Computed values

IrSi (Pnma), Na impurity, rich limits set by the pure elements or spontaneous vacancies, ignoring other compounds
functional: optB86b-vdW on r²SCAN geometries
remark: the same calculation in r2SCAN missed its lab check; may not be converged with the cell's size; this route is in doubt
equilibrium E<sub>a</sub> for Si-vacancy-assisted diffusion from the ground-state site, Ir-rich: 3.07 eV
equilibrium activation energy for diffusion by the Si vacancy mechanism, relative to its most stable site (Si-rich limit): 6.96 eV